Calculated properties

Formula, Case, Functional, Remark, Exit angle of the scattered H from the surface normal [deg], Scattering angle θ of reflected hydrogen (from the direction of incidence) [deg]
pristine Ru(0001), "one impact of a neutral 5 eV H atom, incident perpendicular to a 0 K slab, targeted 0.1 Å from the uppermost Ru atom, undeflected path passing 0.10 Å from a top Ru atom and 1.48 Å from one 2.0 Å below the top", r²SCAN molecular dynamics, "not checked against measurements; one trajectory, not a mean; leaves out the loss to the electrons, which may be larger", 13, 167